Simulation summary

GIPAW in r2SCAN-L, on the structure from r2SCAN run on monoclinic GeO6Si2 (space group C2/c), element: Si finished: average isotropic NMR chemical shift of silicon-29 = -107 ppm, maximum ²⁹Si NMR span Ω = 18 ppm
GIPAW in r2SCAN-L, on the structure from r2SCAN run on monoclinic Al4O8Si (space group C2/m), element: Si finished: average isotropic NMR chemical shift of silicon-29 = -179 ppm, maximum ²⁹Si NMR span Ω = 76 ppm